Simulation summary

r2SCAN run on RhCoRbSe3 (P2_1/m) finished: EFG V_zz (Rb) = -4.19 ×10²¹ V/m², asymmetry parameter of the electric field gradient at Rb = 0.73, absolute value of the nuclear quadrupole coupling constant of rubidium = 13.5 MHz, highest nuclear quadrupole resonance frequency of rubidium = 7.35 MHz, EFG V_zz (Co) = -4.14 ×10²¹ V/m², asymmetry parameter of the electric field gradient at Co = 0.71